Simulation summary

Crystal & Space group & Case & Theory & Vacuum work function [eV] \\
\hline
BaMgAu & - & (101) film, about 12 Å thick (on the ordered crystal's own axes), with Ge for the outermost Au & HSE06 & 3.49 \\
MgPtIn & I4mm & (100) surface, 8.7 Å film & r2SCAN+SOC & 3.91 \\
AgAuZr$_2$ & No. 139 & (1 0 0)-oriented surface, 8.5 Å film & HISS & 3.64 \\
AgPd$_3$ & No. 221 & (1 1 1)-oriented surface, 4.5 Å film & r2SCAN+SOC & 5.04 \\